According to DFT-r2SCAN, the dilute limit of Ta doping in B27 HfB has a ΔH_sol(Ta) of -0.17 eV, an enthalpy of solution of Ta at saturation of 0.00 eV and a ΔV_rel(Ta) of -3.9 Å^3.

According to DFT-r2SCAN, the dilute limit of Ta doping in Mo3Si4 in I4/mmm has a ΔH_sol(Ta) of -0.38 eV, an enthalpy of solution of Ta at saturation of 0.47 eV and a ΔV_rel(Ta) of 2.5 Å^3.

According to DFT-r2SCAN, the dilute limit of Ta doping in FeCo6 in C2/m has a ΔH_sol(Ta) of 0.44 eV, an enthalpy of solution of Ta at saturation of 0.86 eV and a ΔV_rel(Ta) of 6.5 Å^3.

At the DFT-r2SCAN level, the dilute limit of Ta doping in NbRe in Cmmm shows a ΔH_sol(Ta) of -0.56 eV, an enthalpy of solution of Ta at saturation of 1.16 eV and a ΔV_rel(Ta) of 3.1 Å^3.